Within DFT-PBEsol, ferroelectric orthorhombic hafnium dioxide (100) (10.4 Å slab) is found to have a calculated E_gap of 4.18 eV. When HfO2 (phase not stated) is measured, the band gap is 5.6 eV (approximate, gate dielectric).

The (111) surface plane of auricupride (AuCu3) (6.4 Å slab) was studied in EAM (force field), where its γ_surf equals 1.32 J/m².

Within DFT (LDA), a neutral vanadium vacancy (Vac(V)) in TiVSi4 (space group P2/c) (simulation box of 24 atoms) is found to have a mean outward relaxation of the nearest neighbours around the defect of -0.026 Å and a maximum host-atom displacement of 0.124 Å.

Within PBE+D3(BJ), a 2D slab of titanium(III) oxide chloride (TiOCl) (space group Pmmn) (2 monolayers) is found to have an average nearest-neighbour interatomic distance of 2.133 Å, an out-of-plane distance between the outermost atoms of 12.55 Å and an average spacing between adjacent layers of 7.539 Å.